- Cu2HgGeTe2SSe (Cm), -1.2% uniaxial strain along [001]: r²SCAN DOS within ~0.2 eV of EF 0.060 states/eV per atom, energy relative to the unstrained structure 0.742 meV/atom, σ_uniaxial (tensile > 0) -0.792 GPa
- Ca2PdNiZn (Imm2), +3% biaxial strain in the (001) plane, other dimensions held: GGA-PBEsol DOS within ~0.2 eV of EF 0.487 states/eV per atom, energy relative to the unstrained structure 15.13 meV/atom, mean biaxial stress (tension positive) 3.893 GPa
- Ca₂Au₃Si (calcium gold silicide) (Pmm2), using the Sr₂Au₃Si cell parameters: HSE DOS within ~0.2 eV of EF 0.361 states/eV per atom
- ZrLuPSe (R3m): LAK DOS within ~0.2 eV of EF 0.274 states/eV per atom, mean Fermi velocity ⟨vF⟩ 3.201 10⁵ m/s
- BaAl₂Si₂ (barium aluminum silicide) (I4/mmm): TM DOS within ~0.2 eV of EF 0.228 states/eV per atom
- ScTiP₂ (scandium titanium phosphide) (R-3m), external pressure of 5 GPa: DFT-LDA DOS within ~0.2 eV of EF 0.506 states/eV per atom, mean Fermi velocity ⟨vF⟩ 4.387 10⁵ m/s
- Ca-Mg-Ag compound CaMg₂Ag₃ (P4/mmm): GGA-PBEsol DOS within ~0.2 eV of EF 0.388 states/eV per atom, C11 56.12 GPa, C12 62.61 GPa, C13 51.94 GPa, C33 88.43 GPa, C44 33.08 GPa
- Ti-Ni-Al compound TiNi₂Al₃ (P-3m1), using the CoNi₂Al₃ cell parameters: GGA-PBEsol DOS within ~0.2 eV of EF 0.500 states/eV per atom, directionally averaged bare plasma frequency 4.551 eV, bare in-plane plasma frequency ωp,ab 4.145 eV, Drude plasma frequency for light polarized along c 5.271 eV, product of resistivity and electron mean free path, averaged over directions 10.43 10⁻¹⁶ Ω m², product of resistivity and electron mean free path in the ab plane 12.15 10⁻¹⁶ Ω m²
- Zr₃V₃N₄ (zirconium vanadium nitride) (R32): GGA-PBEsol DOS within ~0.2 eV of EF 0.586 states/eV per atom, isotropic shear modulus μ (Hill approximation) 115.1 GPa, Young's modulus E in the Hill approximation 298.4 GPa, C11 406.0 GPa, C12 129.4 GPa, C13 184.1 GPa
- Cu3AuSn2 (P-3m1): AM05 DOS within ~0.2 eV of EF 0.346 states/eV per atom
- AlIn₂NSb₂ (P3m1), external pressure of 4 GPa: DFT-LDA DOS within ~0.2 eV of EF 0.229 states/eV per atom
- La₂Ni₃Ge (lanthanum nickel germanide) (P-6m2), biaxially strained by +1% in the (0001) plane: HISS+SOC DOS within ~0.2 eV of EF 0.400 states/eV per atom, energy relative to the unstrained structure 2.790 meV/atom, mean biaxial stress (tension positive) 1.876 GPa
- Sc-Ni-Zn compound ScNiZn₄ (P-6m2), using the YNiZn₄ cell parameters: WC DOS within ~0.2 eV of EF 0.585 states/eV per atom
- Hf-Mn-Au-Rh compound HfMnAuRh (F-43m): HSE DOS within ~0.2 eV of EF 0.448 states/eV per atom, spin polarisation near the Fermi level -7.59 %, largest on-site spin moment 4.499 Bohr magnetons
- ZrHf₂Se₂Te₄ (P3m1), uniaxial strain ∥ [11-20]: +1.6%, transverse dimensions constant: DFT-LDA DOS within ~0.2 eV of EF 0.227 states/eV per atom
- Co3N (P-6m2): r2SCAN-L DOS within ~0.2 eV of EF 0.684 states/eV per atom, mean Fermi velocity ⟨vF⟩ 2.465 10⁵ m/s, spin polarisation near the Fermi level -70.09 %, largest on-site spin moment 1.948 Bohr magnetons
- Hf-Ru-Au compound Hf₂RuAu (Fm-3m), using the Hf₂RuCu cell parameters: WC+SOC DOS within ~0.2 eV of EF 0.750 states/eV per atom, mean Fermi velocity ⟨vF⟩ 4.993 10⁵ m/s
- Ba2N2Te (C2/m): r²SCAN DOS within ~0.2 eV of EF 0.473 states/eV per atom
- A15 Cr₃Ge, ε_biax = -3% in the (001) plane, all other strains zero: r²SCAN DOS within ~0.2 eV of EF 0.678 states/eV per atom, energy relative to the unstrained structure 44.39 meV/atom, mean biaxial stress (tension positive) -21.81 GPa
- Zr₃NiO (zirconium nickel oxide) (Cmcm), biaxially strained by +1% in the (001) plane: DFT-LDA DOS within ~0.2 eV of EF 0.723 states/eV per atom
- YZr₂N₃ (yttrium zirconium nitride) (I4/mmm), biaxially strained by +1% in the (001) plane: r²SCAN DOS within ~0.2 eV of EF 0.269 states/eV per atom, energy relative to the unstrained structure 4.083 meV/atom, mean biaxial stress (tension positive) 4.942 GPa
- Ta-V-Mo-Cu compound TaVMoCu (F-43m): GGA-PBEsol DOS within ~0.2 eV of EF 1.135 states/eV per atom, mean Fermi velocity ⟨vF⟩ 2.571 10⁵ m/s, spin polarisation near the Fermi level -0.60 %, isotropic shear modulus μ (Hill approximation) 39.33 GPa, Young's modulus E in the Hill approximation 111.0 GPa, C11 235.2 GPa
- Ca-Cd-Ga compound CaCdGa₃ (I-4m2): DFT-LDA DOS within ~0.2 eV of EF 0.226 states/eV per atom
- ordered Si₁.₅Ge₀.₅C (Imm2): HSE DOS within ~0.2 eV of EF 0.112 states/eV per atom